DFT results

- low-density amorphous InGaZnO4 (4.75 g/cm³), O atom (bonded to 2 Ga and 1 Zn; 2.67 Å from the defect) at interstitial H (charge +1; as a hydroxyl; nearest metals In at 2.6 Å, In at 2.6 Å, Ga at 2.8 Å, Zn at 3.4 Å and In at 3.5 Å): HSE06 on r2SCAN geometries (remark: such values missed their lab check; a learned potential made the glass) quadrupole coupling C_Q of ¹⁷O 5.31 MHz